Calculated properties

We ran r2SCAN+rVV10 on Sr8Bi5I (I-4, no. 82) and found that its shear modulus G is 19.5 GPa, its Young's modulus of elasticity is 48.3 GPa, its negative ratio of transverse to axial strain is 0.24, its crystal density is 5.98 g/cm^3, its hydrostatic bulk modulus is 30.9 GPa and its A^U is 0.27.

We ran DFT (r2SCAN) on Y3NiPt2 (P2_1/m, no. 11) and found that its shear modulus G is 29.5 GPa, its Young's modulus of elasticity is 80.4 GPa, its negative ratio of transverse to axial strain is 0.36, its crystal density is 9.21 g/cm^3, its hydrostatic bulk modulus is 97.4 GPa and its A^U is 0.85.

When SrScPd2Al (I-4m2, no. 119) is calculated with DFT (r2SCAN), the shear modulus G is 22.3 GPa, the Young's modulus of elasticity is 60.9 GPa, the negative ratio of transverse to axial strain is 0.36, the crystal density is 5.68 g/cm^3, the hydrostatic bulk modulus is 74.2 GPa and the A^U is 0.40.

When Y5Sb4Te (I4/m, no. 87) is calculated with r2SCAN+rVV10, the shear modulus G is 42.0 GPa, the Young's modulus of elasticity is 104 GPa, the negative ratio of transverse to axial strain is 0.24, the crystal density is 5.98 g/cm^3, the hydrostatic bulk modulus is 66.7 GPa and the A^U is 1.1.

We ran DFT (r2SCAN) on La3CF5 (C2/c, no. 15) and found that its shear modulus G is 38.7 GPa, its Young's modulus of elasticity is 101 GPa, its negative ratio of transverse to axial strain is 0.30, its crystal density is 5.62 g/cm^3, its hydrostatic bulk modulus is 86.2 GPa and its A^U is 0.07.

We ran r2SCAN+U on NbVO4 (P2/c, no. 13) and found that its shear modulus G is 79.9 GPa, its Young's modulus of elasticity is 213 GPa, its negative ratio of transverse to axial strain is 0.33, its crystal density is 5.26 g/cm^3, its hydrostatic bulk modulus is 210 GPa and its A^U is 0.57.

We ran DFT (r2SCAN) on Ca2Pd3Ag (R-3m, no. 166) and found that its shear modulus G is 37.0 GPa, its Young's modulus of elasticity is 98.2 GPa, its negative ratio of transverse to axial strain is 0.33, its crystal density is 7.22 g/cm^3, its hydrostatic bulk modulus is 93.7 GPa and its A^U is 0.46.

When V2MnGe (Ama2, no. 40) is calculated with DFT (r2SCAN), the shear modulus G is 102 GPa, the Young's modulus of elasticity is 245 GPa, the negative ratio of transverse to axial strain is 0.20, the crystal density is 7.33 g/cm^3, the hydrostatic bulk modulus is 138 GPa and the A^U is 0.17.

We ran DFT (r2SCAN) on AgAlSnS4 (Imma) and found that its shear modulus G is 30.2 GPa, its Young's modulus of elasticity is 80.3 GPa, its negative ratio of transverse to axial strain is 0.33, its crystal density is 4.39 g/cm^3, its hydrostatic bulk modulus is 78.4 GPa and its A^U is 1.3.

When Mg4Pd3Zn (P4/mmm, no. 123) is calculated with DFT (r2SCAN), the shear modulus G is 35.0 GPa, the Young's modulus of elasticity is 92.7 GPa, the negative ratio of transverse to axial strain is 0.32, the crystal density is 6.22 g/cm^3, the hydrostatic bulk modulus is 87.5 GPa and the A^U is 3.7.

When MgW4O12 (P1, no. 1) is calculated with r2SCAN+U, the shear modulus G is 76.6 GPa, the Young's modulus of elasticity is 186 GPa, the negative ratio of transverse to axial strain is 0.21, the crystal density is 7.63 g/cm^3, the hydrostatic bulk modulus is 106 GPa and the A^U is 0.94.

We ran DFT (r2SCAN) on Y2MgAl3 (P6_3/mmc, no. 194) and found that its shear modulus G is 50.6 GPa, its Young's modulus of elasticity is 123 GPa, its negative ratio of transverse to axial strain is 0.21, its crystal density is 3.67 g/cm^3, its hydrostatic bulk modulus is 71.5 GPa and its A^U is 0.08.

When C15H12S4 (P2_12_12, no. 18) is calculated with r2SCAN+rVV10, the shear modulus G is 4.8 GPa, the Young's modulus of elasticity is 12.8 GPa, the negative ratio of transverse to axial strain is 0.32, the crystal density is 1.57 g/cm^3, the hydrostatic bulk modulus is 11.7 GPa and the A^U is 1.3.

We ran DFT (r2SCAN) on G-phase Ta6Ni16Si7 and found that its shear modulus G is 131 GPa, its Young's modulus of elasticity is 335 GPa, its negative ratio of transverse to axial strain is 0.28, its crystal density is 10.7 g/cm^3, its hydrostatic bulk modulus is 249 GPa and its A^U is 0.00.

When Mg2FeNb2O8 (C2/c, no. 15) is calculated with r2SCAN+U, the shear modulus G is 62.2 GPa, the Young's modulus of elasticity is 163 GPa, the negative ratio of transverse to axial strain is 0.31, the crystal density is 4.76 g/cm^3, the hydrostatic bulk modulus is 139 GPa and the A^U is 0.38.

We ran DFT (r2SCAN) on Ag2As2O7 (C2/c) and found that its shear modulus G is 19.3 GPa, its Young's modulus of elasticity is 51.4 GPa, its negative ratio of transverse to axial strain is 0.33, its crystal density is 4.98 g/cm^3, its hydrostatic bulk modulus is 38.6 GPa and its A^U is 6.1.

When Ti4Cr2Ge5 (Ibam, no. 72) is calculated with DFT (r2SCAN), the shear modulus G is 92.6 GPa, the Young's modulus of elasticity is 221 GPa, the negative ratio of transverse to axial strain is 0.19, the crystal density is 6.57 g/cm^3, the hydrostatic bulk modulus is 119 GPa and the A^U is 0.09.

Experimentally, PbSeO3 (P21/m) has a density of 7.07 g/cm³ (molybdomenite, monoclinic, directly measured density). When PbSeO3 (lead selenite) (P2_1/m, no. 11) is calculated with DFT (r2SCAN), the shear modulus G is 13.5 GPa, the Young's modulus of elasticity is 36.8 GPa, the negative ratio of transverse to axial strain is 0.36, the crystal density is 6.95 g/cm^3, the hydrostatic bulk modulus is 44.1 GPa and the A^U is 12.

When LaRhCuZn (R3m, no. 160) is calculated with DFT (r2SCAN), the shear modulus G is 26.6 GPa, the Young's modulus of elasticity is 72.1 GPa, the negative ratio of transverse to axial strain is 0.35, the crystal density is 7.87 g/cm^3, the hydrostatic bulk modulus is 82.7 GPa and the A^U is 0.21.

We ran DFT (r2SCAN) on Ca4YZn5 (P4/mmm, no. 123) and found that its shear modulus G is 26.2 GPa, its Young's modulus of elasticity is 64.7 GPa, its negative ratio of transverse to axial strain is 0.24, its crystal density is 3.98 g/cm^3, its hydrostatic bulk modulus is 40.8 GPa and its A^U is 0.85.

When MnAs4 (C2/m, no. 12) is calculated with DFT (r2SCAN), the shear modulus G is 26.7 GPa, the Young's modulus of elasticity is 64.9 GPa, the negative ratio of transverse to axial strain is 0.21, the crystal density is 5.47 g/cm^3, the hydrostatic bulk modulus is 33.5 GPa and the A^U is 0.76.

When YCo2Ga5 (Immm) is calculated with DFT (r2SCAN), the shear modulus G is 44.9 GPa, the Young's modulus of elasticity is 118 GPa, the negative ratio of transverse to axial strain is 0.31, the crystal density is 7.22 g/cm^3, the hydrostatic bulk modulus is 104 GPa and the A^U is 0.39.

We ran DFT (r2SCAN) on YScNi2Zn (Imm2, no. 44) and found that its shear modulus G is 38.2 GPa, its Young's modulus of elasticity is 102 GPa, its negative ratio of transverse to axial strain is 0.34, its crystal density is 6.19 g/cm^3, its hydrostatic bulk modulus is 103 GPa and its A^U is 0.55.

We ran DFT (r2SCAN) on Ta2NbRu3 (Pmma, no. 51) and found that its shear modulus G is 79.6 GPa, its Young's modulus of elasticity is 217 GPa, its negative ratio of transverse to axial strain is 0.36, its crystal density is 13.3 g/cm^3, its hydrostatic bulk modulus is 262 GPa and its A^U is 0.51.